First-principles data

Tl3Al2GaSe4Te2 (Cm) by HSE06+D3(BJ) -> computed bandgap energy 0.49 eV
Te2O3F2 (P-1), Se dopant on an O site (site 3 of 3), 1 in every 12 substituted by HISS -> computed maximum bandgap in the neighbourhood of the Fermi energy 4.249 eV, computed HOMO-LUMO gap 4.249 eV
Fe2CoPt (I-4m2), (100) surface, 3.6 Å film by HSE -> WF 4.20 eV
In3GaSe3S (Pm) by r2SCAN+D4 -> enthalpy of formation -0.68 eV per atom
CuPt-ordered In2PAs (R3m), (11-20) surface, 8.5 Å film by WC -> CBM depth below vacuum 3.82 eV
L12 Ni3Fe (Pm-3m), Be dopant on a Fe site, 1 in every 8 substituted by PBEsol+DMFT -> largest long-lived d-shell local moment in the paramagnetic state 2.547 Bohr magnetons, max. instantaneous d moment 2.765 Bohr magnetons
Ge9C (R3m) by vdW-DF3-opt2 -> density of electronic states g(E) within roughly 0.2 eV on either side of the Fermi level 0.079 states/eV per atom
BaCu2Ga5 (Immm), (010) face, 7.1 Å slab by GGA-PBEsol -> WF 3.68 eV
V4NiGa (Cmmm) by GGA-PBEsol -> B0 195 GPa
Na3NbS2Se2 (Fmm2), neutral Se-on-Nb antisite, 32-atom cell by HLE17 -> total spin magnetic moment of the cell 1 Bohr magnetons, largest local spin magnetic moment μ_spin 0.288 Bohr magnetons
LaPd6In (P4/mmm), Sn substituting for In, 1 in 4 by r2SCAN+D3(BJ)-ATM -> substitution energy E_sub -0.18 eV
HgS (Pmn21), (100) face, 3.8 Å slab by LDA -> CBM depth below vacuum 4.58 eV
V4Al5 (I4/mmm), (001) face, 3.5 Å slab by LDA (remark: doubtful: it includes the strain energy of another functional's geometry) -> E_surf 2.12 J/m2
CuCd2GaS4 (Cm), Sn dopant on a Ga site, 1 in every 4 substituted by SevenNet-l3i5 (machine-learned potential) -> substitution energy E_sub 0.94 eV
ZnAl2SiN4 (I-42m) by r²SCAN -> volume per atom 10.3 Å3/atom
Co4Cu (R-3m) by SevenNet-0 (machine-learned potential) -> volume per atom 11.1 Å3/atom
Hf6ZrN7 (C2/m), C substituting for N (site 3 of 4), 1 in 21 by HSE -> substitution energy E_sub 0.84 eV
VPd, (001)-oriented film, thickness of about 12 Å, with substitution of the outermost Pd by Co by GGA-PBEsol -> density of electronic states g(E) within roughly 0.2 eV on either side of the Fermi level 1.243 states/eV per atom
TiSiC2 (P-4m2), N substituting for C, 1 in 16 by LDA (remark: doubtful) -> total spin magnetic moment of the cell 0.000 Bohr magnetons, largest local spin magnetic moment μ_spin 0.000 Bohr magnetons
Ge2Bi2Se5 (Cm), (010) face, 11.5 Å slab by TM -> computed bandgap energy 0.92 eV
Ta6Nb (C2/m) by SevenNet-l3i5 (machine-learned potential) -> modulus of rigidity (Hill average) 19.07 GPa, VRH-averaged elastic modulus E 55.39 GPa, Poisson's ratio (Voigt–Reuss–Hill average) 0.452, polycrystalline longitudinal elastic wave velocity vl 3.790 km/s, speed of sound (shear waves, polycrystal) 1.118 km/s, θD^el 143.9 K
Sc3Mn2PdGe3 (Amm2) by GGA-PBEsol (remark: not the ground state) -> density of electronic states g(E) within roughly 0.4 eV on either side of the Fermi level 0.726 states/eV per atom, electron spin polarization in an energy window around EF -25.26 %, largest local spin magnetic moment μ_spin 2.207 Bohr magnetons
BiSb5SeTe8 (Cm), two-dimensional crystal, 2 ML by LDA -> harmonic mean of the directional hole effective masses 0.351 m0
Au4Cu4Ge (I4/mmm), (001) face, 3.8 Å slab by rev-vdW-DF2 -> computed bandgap energy 0.00 eV
rock-salt HfN, Co dopant on a Hf site, 1 in every 16 substituted by r2SCAN-L -> density of electronic states g(E) within roughly 0.4 eV on either side of the Fermi level 0.445 states/eV per atom
RhTeCl (C2/m), two-dimensional crystal, 2 ML by LDA -> CBM depth below vacuum 4.70 eV
MgPtPdAl (F-43m), (110) face, 4.4 Å slab by r2SCAN+SOC (remark: doubtful: it includes the strain energy of another functional's geometry) -> E_surf 1.25 J/m2
Ta2Co (I4/mcm), Zr substituting for Ta, 1 in 16 by GGA-PBEsol -> substitution energy E_sub 0.24 eV
SrPb2F6 (Immm), (001) face, 18.6 Å slab by LDA -> ionisation energy 6.56 eV
ScNi4Ga (F-43m), neutral Ni monovacancy, 24 atoms per supercell by r²SCAN -> density of electronic states g(E) within roughly 0.4 eV on either side of the Fermi level 0.766 states/eV per atom
TaW2Mo (F-43m), (110) surface, 6.7 Å film by rev-vdW-DF2 -> density of electronic states g(E) within roughly 0.2 eV on either side of the Fermi level 1.033 states/eV per atom
MnPdCo3Ni3 (Pm) by GGA-PBEsol -> volume per atom 11.3 Å3/atom